DFT results

Calculations on rhombohedral Ni₅Cu₃ (R-3m) with SevenNet-0 (machine-learned potential) yield an E_form of 0.02 eV per atom.
Calculations on CdLa2MnO6 (R-3) with HSE06 yield an E_form of -2.53 eV per atom.
With PET-MAD-S 1.6 (machine-learned potential), we obtain for orthorhombic Li₂AgSb (Amm2) an E_form of -0.23 eV per atom.
With RPA@r²SCAN, we obtain for trigonal AlSe₂ (P-3m1) an E_form of -0.65 eV per atom.
With HSE06, we obtain for tetragonal In₂AsB₂P₅ (I-4m2) (remark: doubtful: it includes the strain energy of another functional's geometry) an E_form of 0.21 eV per atom.
Calculations on hexagonal Sc₃Pd₂Ga₄ (P-6) with HSE06 yield an E_form of -0.91 eV per atom.
With SG4, we obtain for rhombohedral K₃AuS₂ (R32) an E_form of -0.69 eV per atom.
Calculations on orthorhombic Mn₂W₃Sn (Cmmm) with PBEsol yield an E_form of 0.24 eV per atom.